DFT results

Compound	Symmetry	System	Functional	Result
orthorhombic FeAs2	Pnnm, no. 58	+3% [100] uniaxial strain	PBEsol	min. optical phonon freq. at Γ (imag. as negative) 121.7 cm⁻¹; isotropic average of the lattice thermal conductivity tensor at 300 K 31.27 W/mK; average lattice thermal conductivity of the isotopically pure crystal at 300 K 31.45 W/mK
MgGeN2	P3m1	-	PET-MAD-S 1.6 (machine-learned potential)	min. optical phonon freq. at Γ (imag. as negative) 171.6 cm⁻¹; isotropic average of the lattice thermal conductivity tensor at 300 K 54.84 W/mK; κ_ph(300 K) perpendicular to the c axis 60.32 W/mK; lattice thermal conductivity parallel to c (300 K) 43.86 W/mK; average lattice thermal conductivity of the isotopically pure crystal at 300 K 61.64 W/mK
tetragonal HfTiGe2	P4/mmm, no. 123	-	PET-OMat-S (machine-learned potential)	min. optical phonon freq. at Γ (imag. as negative) 79.34 cm⁻¹
tetragonal Sb2GaP2As	I-4m2, no. 119	-	PBEsol	min. optical phonon freq. at Γ (imag. as negative) -27.44 cm⁻¹